Calculated properties

formula & symmetry & case & method & DOS within ~0.2 eV of E$_F$ [states/eV per atom] \\
\hline
Hf4C2AsTe & P-6m2 & (11-20) surface, 8.6 Å film & PBEsol & 0.445 \\